Q: What does PET-OMat-S (machine-learned potential) give for the (010) TaWMoP3 surface [No. 38] (4.9 Å film)?
A: The surface formation energy is 2.10 J/m^2.

Q: What does PET-OMat-S (machine-learned potential) give for the (001) orthorhombic CrB surface (8.7 Å film)?
A: The surface formation energy is 3.88 J/m^2.

Q: What does r²SCAN+D3(BJ) give for the (110) c-BP surface (20.8 Å film) (remark: doubtful: it includes the strain energy of another functional's geometry)?
A: The surface formation energy is 2.36 J/m^2.

Task: estimate the vdW-DF-cx result for the (11-20) surface of 9R Li [R-3m] (7.7 Å film).
Answer: surface formation energy 0.59 J/m^2

Q: What does SevenNet-l3i5 (machine-learned potential) give for the (110) surface of Heusler TiCo2Sn [Fm-3m] (8.6 Å film)?
A: The surface formation energy is 1.30 J/m^2.

Q: What does r²SCAN give for the (010) Ta5NbC3N3 surface [No. 38] (13.6 Å film)?
A: The surface formation energy is 3.35 J/m^2.

Q: What does GGA-PBE give for the (0001) phenacite-type Ge3N4 surface (4.6 Å film) (remark: doubtful: it includes the strain energy of another functional's geometry)?
A: The surface formation energy is 1.97 J/m^2.

Task: estimate the r²SCAN result for the (100) TiSnO4 surface [No. 119] (3.8 Å film) (remark: doubtful: it includes the strain energy of another functional's geometry).
Answer: surface formation energy 0.81 J/m^2